First-principles data

According to LAK, In4Ni4Bi3Sb [P-43m] (remark: doubtful: it includes the strain energy of another functional's geometry) has an alloy formation enthalpy from the F-43m parent compounds InNiSb and InNiBi of 0.676 meV atom⁻¹.